| compound | space group | system | theory | calculated electronic band gap [eV] |
|---|---|---|---|---|
| TiPt2In | Fm-3m | at the lattice parameters of TiNi2In | GAM | 0.00 |
| orthorhombic SiS2 | - | ε_[100] = -1.5%, uniaxial | HSE06+D3 | 4.02 |
| In3AlSbAs3 | R3m | - | LC-ωPBE+SOC | 4.94 |
| MgCdO2 | R3m | - | GGA-PBEsol | 0.73 |